The reaction H2O(g) → OH* + H* (dissociative adsorption) at the two atoms of the upper terrace's last dimer (bare Si and bare Si) on bare Si(001)-(2×1) surface with rebonded SB steps (slab model with a 4.73 nm² lateral cell) was studied in rev-vdW-DF2//r2SCAN+rVV10 (remark: not checked against measurements; the steps were kept buckled, though a level form with spins is lower in some methods), where its ΔE_ads before reaction (negative if bound) equals -0.81 eV and its product energy referenced to the separated reactants equals -2.34 eV.

The reaction O-SiH2I* + NH2 → O-SiHI* + NH3 (hydrogen abstraction by a radical; following O-H* + SiH2I2 → O-SiH2I* + HI; the grafted Si is bonded to one O of the surface) on low-cristobalite SiO2(101) carrying 4.9 single (Q³) SiOH groups per 100 Å² (simulation box cross-sectional area: 1.63 nm2) was studied in RPBE//r2SCAN+rVV10 (remark: not checked against measurements; no other adsorption site was searched), where its pre-reaction adsorption energy (negative = energetically favorable) equals -0.32 eV.